According to DD-RSH-CAM, C on O's site in Al2O3 in Pbcn (site 8d at 0.15 0.39 0.4) has a transition level above valence band (-1/-2) of 6.40 eV and a transition level below conduction band (-1/-2) of 2.93 eV. According to HSE06, a Nb<sub>W</sub> center in BaW<sub>2</sub>TeO<sub>9</sub> in P2<sub>1</sub>, No. 4 (Wyckoff site 2a, x = 0.28, y = 0.52, z = 0.26) has a transition level above valence band (+1/-1) of 1.22 eV and a transition level below conduction band (+1/-1) of 3.39 eV. According to DD-RSH-CAM, a V<sub>O</sub> center in barium lanthanum oxide (BaLa<sub>2</sub>O<sub>4</sub>) in Fd-3m, No. 227 (remark: further charges may be stable) has a transition level above valence band (+2/+1) of 3.63 eV, a transition level below conduction band (+2/+1) of 2.57 eV, a transition level above valence band (+1/0) of 4.98 eV and a transition level below conduction band (+1/0) of 1.22 eV. At the r²SCAN level, As on Si's site next to C on Si's site in α-quartz SiO2 in P3221 (remark: the host may rearrange around As_Si–C_Si(-1)) shows a transition level above valence band (+1/-1) of 3.02 eV. According to PBE0, the (Hf<sub>Ga</sub>–Fe<sub>Ga</sub>) defect complex in beta-gallium sesquioxide in C2/m, No. 12 has a transition level above valence band (+1/0) of 3.60 eV. At the r2SCAN+rVV10 with HSE06 band edges level, a F<sub>Te</sub> center in ordered CdTe<sub>0.75</sub>S<sub>0.25</sub> in Pmm2, No. 25 (1c (0.5, 0, 0.27)) shows a transition level above valence band (+1/-1) of 1.10 eV and a transition level below conduction band (+1/-1) of 0.25 eV. According to r2SCAN+rVV10 with HSE06 band edges, a Te<sub>Sb</sub> center in cubic caesium potassium antimonide (remark: further charges may be stable) has a transition level above valence band (+1/0) of 1.76 eV and a transition level below conduction band (+1/0) of 0.01 eV. According to HSE06, Tl vacancy in Tl3BS3 in P21/m (site 2e at 0.17 0.25 0.02) (remark: further charges may be stable) has a transition level above valence band (0/-1) of 0.01 eV and a transition level below conduction band (0/-1) of 1.74 eV.